DFT results

compound	symmetry	functional	result
Cu3MnO16P4	Pm	r2SCAN+U	other spins edge below the valence band top 0.10 eV; other spins edge above the conduction band bottom 0.43 eV
Ca2O5PdSr	Immm	DFT-HSE06	calculated least direct gap 1.74 eV; calculated band gap with spin-orbit coupling 1.47 eV